DFT results

| formula | symmetry | system | functional | result |
|---|---|---|---|---|
| Sr<sub>2</sub>ScHO<sub>3</sub> | P4/nmm | - | r²SCAN | mean Bader charge (Sr) 1.57 e; mean Bader charge (Sc) 2.00 e; mean Bader charge (O) -1.46 e; mean Bader charge (H) -0.77 e |
| TlFeBr3 | Pnma | - | r2SCAN+U+rVV10 | formation energy -0.91 eV per atom |
| Cs2KMo3F12 | R-3m | - | r2SCAN+U shifted to the HSE06 gap | onset of direct absorption at 1 per μm 4.46 eV; theoretical onset above band gap 1.16 eV; onset of direct absorption at 10 per μm 7.44 eV; direct absorption at 589 nm 0.00 per μm; efficiency of an ideal solar cell 0.5 μm thick by direct absorption 0.1 % |
| BaAg<sub>2</sub>BiSb | P4/nmm | Mössbauer hyperfine parameters of 121Sb | r2SCAN+rVV10 | isomer shift against InSb (Sb) 1.19 mm/s; quadrupole coupling (Sb) -1.88 mm/s; field gradient Vzz (Sb) 4.29 ×10²¹ V/m²; field gradient's asymmetry (Sb) 0.00 |